DFT results

r²SCAN run on Ba₂CuO₂F (R3̄m), +2% biaxial strain in the (0001) plane finished: static dielectric constant = 12
HSE run on Ti₂GaN (R3̄m) (remark: without LO-TO splitting) finished: highest zone-center phonon = 616 cm-1